Simulation summary

Compound, Symmetry, System, Method, V/N [Å3/atom]
Ge2NbRu3V, "R3m, No. 160", 1 + 1 superlattice, GGA-PBEsol, 14.9